AlGa2Ni4Y(11-20) surface [No. 166], 4.0 Å thick layer / r2SCAN / mean nearest-neighbor separation: 2.418 Å / film thickness (nucleus to nucleus): 2.311 Å / shortest interatomic contact: 2.321 Å
CaMg2S3(010) surface [No. 71], 13.5 Å thick layer / HSE06 / mean nearest-neighbor separation: 2.612 Å / film thickness (nucleus to nucleus): 11.00 Å / shortest interatomic contact: 2.550 Å
Au2Ca2La, film, in (101) orientation,, about 8 Å thick, orientation given in the ordered crystal's axes, with strontium in place of the outermost calcium / PBEsol / mean nearest-neighbor separation: 2.937 Å / thickness excluding van der Waals radii: 7.149 Å / separation between a replacement atom and the closest atom in the rest of the thin film: 3.174 Å
Sr2PtNiO6 [R-3], (11-20) surface, 11.1 Å film / r2SCAN / mean nearest-neighbor separation: 1.999 Å / film thickness (nucleus to nucleus): 10.75 Å / shortest interatomic contact: 1.743 Å
TaVB4 [P6/mmm], (11-20) surface, 9.1 Å film / r2SCAN / mean nearest-neighbor separation: 1.941 Å / film thickness (nucleus to nucleus): 7.633 Å / shortest interatomic contact: 1.719 Å
IrV3(110) surface [No. 225], 10.5 Å thick layer / r2SCAN / mean nearest-neighbor separation: 2.538 Å / film thickness (nucleus to nucleus): 8.380 Å / shortest interatomic contact: 2.491 Å
molybdenum monoarsenide (MoAs) [No. 187], (11-20) surface plane, 8.3 Å thick layer / r2SCAN / mean nearest-neighbor separation: 2.538 Å / film thickness (nucleus to nucleus): 7.439 Å / shortest interatomic contact: 2.509 Å
AgAsNa2S4(100) surface [No. 82], 10.5 Å thick layer / HSE06 / mean nearest-neighbor separation: 2.380 Å / film thickness (nucleus to nucleus): 9.590 Å / shortest interatomic contact: 2.128 Å
As2Au2BaCa(11-20) surface [No. 164], 4.5 Å thick layer / PBEsol / mean nearest-neighbor separation: 2.676 Å / film thickness (nucleus to nucleus): 2.420 Å / shortest interatomic contact: 2.505 Å
AlCaSi(110) surface [No. 109], 13.4 Å thick layer / r2SCAN / mean nearest-neighbor separation: 2.653 Å / film thickness (nucleus to nucleus): 11.94 Å / shortest interatomic contact: 2.377 Å
KIrS2 [P-3m1], (11-20) surface, 11.0 Å film / HSE06 / mean nearest-neighbor separation: 2.514 Å / film thickness (nucleus to nucleus): 10.53 Å / shortest interatomic contact: 2.244 Å
LaSeSrTe(11-20) surface [No. 160], 8.8 Å thick layer / r2SCAN / mean nearest-neighbor separation: 3.047 Å / film thickness (nucleus to nucleus): 7.106 Å / shortest interatomic contact: 2.950 Å
BiRuSc2(110) surface [No. 123], 4.6 Å thick layer / r2SCAN / mean nearest-neighbor separation: 2.754 Å / film thickness (nucleus to nucleus): 2.734 Å / shortest interatomic contact: 2.559 Å
O12ReSc6(11-20) surface [No. 148], 9.2 Å thick layer / HSE06 / mean nearest-neighbor separation: 1.945 Å / film thickness (nucleus to nucleus): 8.382 Å / shortest interatomic contact: 1.760 Å
TiB [Cmcm], (100) surface, 8.1 Å film / r2SCAN / mean nearest-neighbor separation: 2.028 Å / film thickness (nucleus to nucleus): 6.470 Å / shortest interatomic contact: 1.730 Å
CoO6Pb2U [No. 225] / PBEsol (remark: doubtful) / mean nearest-neighbor separation: 2.177 Å / lattice parameter a: 8.146 Å / mean separation ⟨d⟩ between lead and its 12 closest neighbors: 2.880 Å